First-principles data

Calculations on Bi on Si's site in Si2CN4 (space group Aea2) (with the pure elements as reservoirs) with rev-vdW-DF2 with HSE06 band edges (remark: not converged with the cell's size; not checked against measurements) yield a formation energy with Fermi level in mid gap of 4.54 eV and a most stable charge with Fermi level in mid gap of -1 e.
Calculations on transition state 2 for aqueous-phase rupture of the Si–N bond by H₂O with H3PO4 assistance in a SiF3-NHCH3 cluster representing SiCN (3 further explicit waters, etchant at 1 mol/L, associative path; at this point: 2 H transfers) with B3LYP-D4/C-PCM yield a Si-N distance (bond to the leaving group) of 1.741 Å and a magnitude of the imaginary frequency of 429 cm-1.
Calculations on a Ga atom (bonded to 4 O; 2.63 Å from the defect) at an O vacancy with one H 3.0 Å away (charge -1; as H on metal; the missing O was bonded to 3 Ga; the metals nearest to the vacant site are Ga at 1.5 Å, Ga at 1.8 Å, Ga at 2.3 Å, Ga at 3.2 Å and Ga at 3.5 Å) in amorphous Ga2O3 with r²SCAN (remark: such values missed their lab check; a learned potential made the glass; metals trap two of the electrons) yield a quadrupole coupling C_Q of ⁷¹Ga of -17.9 MHz and a field-gradient asymmetry η of 0.83.
Calculations on CF3 adsorbed on H-terminated Si(111), with one H on each top Si atom (coverage 0.87 per nm², reacted: CHF3 (with H from the surface, unbound)) with HSE06-D3//r2SCAN+rVV10 (remark: not checked against measurements; other products may be lower) yield a reactive adsorption energy from the gas (negative if exothermic) of -1.41 eV.
Calculations on O2 adsorbed on O-precovered (17.0 nm⁻²) Si-terminated Mo3Si(110) (1.35 nm² cell) with rev-vdW-DF2 (remark: the surface itself rearranges; the layer rearranges into a lower form than its reference; an adsorbed state may be short-lived; it may split as it lands; the layer has a lower arrangement that the search missed; the search may have missed a lower arrangement of the layer; may include a further rebuilding of the surface) yield a net Bader charge on the adsorbate of -1.55 e, a work function change on adsorption of 0.55 eV and a highest harmonic wavenumber of the adsorbate of 842 cm-1.
With HSE06 ΔSCF, we obtain for a Ga atom (bonded to 3 N at 1.89 Å; 4.4 Å from the defect's centre; 1.0 Å into the Al0.25Ga0.75N from the interface at the metal face (0001) of Al0.25Ga0.75N) at interstitial H (charge +1; 1.8 Å into the amorphous Si3N4 from the interface at the metal face (0001) of Al0.25Ga0.75N) in a stack of Si3N4/Al0.25Ga0.75N (polar faces) (remark: atoms' shifts narrowly missed their lab check; one small model of the interface; includes a wider rearrangement of the stack; a bond of the stack has broken) a core-level Ga 2p binding-energy shift (relative to the same atom without the defect) of 1.31 eV.
Calculations on an ordered monolayer of the carboxylic acid C8H8O2 (R-COOH → RCOO* + H*, R = benzyl, H* on a surface anion) on bare wurtzite ZnO(10-10) with r2SCAN+rVV10 on rev-vdW-DF2 geometries (remark: this kind of calculation missed its lab check) yield a packing density with the lowest energy per molecule (out of 2.39, 2.98 and 3.98) of 2.39 molecules/nm².
With r2SCAN+rVV10, we obtain for the etch step *Ta + *Cl → TaCl(g) (the Ta is an adatom, and takes Cl from the terrace) on Ta(110) with 0.8 Cl/nm² on the terrace (1.23 nm² cell) a Bader charge of the reacting Cl atom at the transition state of -0.72 e.
Calculations on OH⁻-mediated Si–O bond scission in aqueous SiF3-OZr(OH)3 (a molecular model of zirconium silicate) (3 further explicit waters, etchant at 1 mol/L, associative path) with ωB97M-V/C-PCM//B3LYP-D4 (remark: this method missed its lab check; the change with temperature is unreliable; the metal has fewer neighbors than in many solids, so may react far more easily than its film; the metal may hold too few waters; forms with a further bridge, which can be much lower, were left out) yield a log10 of the Eyring rate per bond in s⁻¹ (80 °C, 1 mol/L of etchant) of 5.9.
Calculations on the reaction Ti(CH3)2Cp2* + H* → Ti(CH3)Cp2* + CH4* on Si/Ti-terminated Ti5Si3(0001) with RPBE//rev-vdW-DF2 (remark: this method puts whole depositions too far uphill; the program warned about an electronic state; an adsorbate's ring lies on the surface, and has nearly left its metal) yield a reaction energy (each species adsorbed separately) of -0.38 eV.
With transition-state theory with Eckart tunneling on PW6B95-D3(BJ)//ωB97X-D3(BJ), we obtain for the gas-phase abstraction SiH2I2 + Br → SiHI2 + HBr (remark: overstated, as the saddle lies below the reactants) a log10 of the rate constant in cm³ molecule⁻¹ s⁻¹ (100 °C, high-pressure limit) of -9.6, a log10 of the rate constant in cm³ molecule⁻¹ s⁻¹ (200 °C, high-pressure limit) of -9.6, a log10 of the rate constant in cm³ molecule⁻¹ s⁻¹ (300 °C, high-pressure limit) of -9.7 and a log10 of the rate constant in cm³ molecule⁻¹ s⁻¹ (400 °C, high-pressure limit) of -9.8.
Calculations on a defect pair of substitutional zirconium on the yttrium site and an oxygen-site vacancy (Zr_{Y}–V_{O}) in cubic Y2O3 (charge 0, spin 1/2, on the Y site with 6 O at a mean 2.28 Å, about C1 symmetry, nucleus: O with 4 Y at 2.23 to 2.30 Å, 4.28 Å from the atom with the most spin) with PBEsol on HSE06 geometries yield an isotropic ¹⁷O hyperfine coupling a of -4.90 MHz, an axial ¹⁷O hyperfine coupling b (A∥ = a + 2b) of -2.19 MHz, a quadrupole coupling eQVzz/h of ¹⁷O of -0.83 MHz and a net spin on the atom (in its Voronoi cell) of 0.038 electrons.
Calculations on an In atom (bonded to 5 O at 2.11 to 2.47 Å and 1 N at 2.17 Å; bonded to the added N; 0.6 Å into the amorphous Al2O3 from the interface) at an O vacancy with added N (charge +4; spin moment 1 μB; 1.5 Å into the amorphous Al2O3 from the interface) in a stack of Al2O3 on InGaZnO4 (both amorphous) with HSE06 ΔSCF (remark: atoms' shifts narrowly missed their lab check; one small model of the interface; the mean of any spin-split line; includes a wider rearrangement of the stack; an unsure alignment; atoms move off their sites) yield a core-level In 3d binding-energy shift (relative to the same atom without the defect) of 0.69 eV.
Calculations on a ferroelectric Pca2_1 ZrO2(111) film sandwiched between Ru(0001) electrodes under short-circuit conditions (6 cation planes thick, hcp Ru strained to fit the film, abrupt single-domain model, polarization counted from cubic fluorite, with 1/2 F added for each outermost cation at its top interface) with LDA on r2SCAN+rVV10 geometries (remark: not checked against measurements) yield an energy difference between the polarities (polarized up minus down) of -0.37 J/m².
Calculations on a defect pair of substitutional arsenic on the nitrogen site and substitutional calcium on the gallium site (As_{N}–Ca_{Ga}) in GaN (charge 0, spin 1/2, about C3v symmetry, nucleus: Ga with 3 N at 1.91 to 1.95 Å and 1 As at 2.28 Å, 2.28 Å from the atom with the most spin, mean of 3 alike) with PBEsol on HSE06 geometries (remark: the isotropic part lacks core polarization) yield an isotropic ⁶⁹Ga hyperfine coupling a of -35.6 MHz and an axial ⁶⁹Ga hyperfine coupling b (A∥ = a + 2b) of 2.51 MHz.
With optB88-vdW on rev-vdW-DF2 geometries, we obtain for an ordered monolayer of the phosphonic acid C18H39O3P (R-PO(OH)2 → RPO3* + H2, R = octadecyl) on bare Au(111) (3.43 molecules per nm², 1 per cell) (remark: this kind of calculation missed its lab check; such changes were mostly too negative; noisy by about 0.05 eV; without the herringbone reconstruction) a change in work function on coating of -0.02 eV.